Crystal & Space group & Method & Remark & Energy of mixing ΔE_mix (reference states: FeSbS and FeAsS, both in space group P21/c) [meV/atom] \\
\hline
Fe2SbAsS2 & P21 & HSE & doubtful: it includes the strain energy of another functional's geometry & 26.54 \\